| crystal | space group | theory | remark | result |
|---|---|---|---|---|
| L21 ScCu2In | - | PBEsol | not checked against measurements | squared free-carrier (Drude) plasma energy 24.4 eV² |
| cubic Au1 Ga2 | Fm-3m | RPBE | not checked against measurements | squared free-carrier (Drude) plasma energy 54.1 eV² |
| LaPd2Si2 | I4/mmm | PBEsol | not checked against measurements | aa component of the squared intraband plasma frequency, (ħω_p,aa)² 19.5 eV²; cc component of the squared intraband plasma frequency, (ħω_p,cc)² 38.2 eV² |
| cubic In2 Li1 Ru1 | Fm-3m | r2SCAN | not checked against measurements | squared free-carrier (Drude) plasma energy 37.0 eV² |
| D019 MoRh3 | - | PBEsol | not checked against measurements | aa component of the squared intraband plasma frequency, (ħω_p,aa)² 23.8 eV²; cc component of the squared intraband plasma frequency, (ħω_p,cc)² 25.0 eV² |
| L12 TaRh3 | - | PBEsol | not checked against measurements | squared free-carrier (Drude) plasma energy 31.5 eV² |
| W | Im-3m | r2SCAN + spin-orbit coupling | not checked against measurements | squared free-carrier (Drude) plasma energy 46.3 eV² |
| Cr3Si-type Mo3Al | - | r2SCAN + spin-orbit coupling | not checked against measurements | squared free-carrier (Drude) plasma energy 17.4 eV² |